Crystal; Symmetry; Functional; c_v at 298 K [J/(g K)]
LiYMo3O8; P3m1; r²SCAN+U; 0.474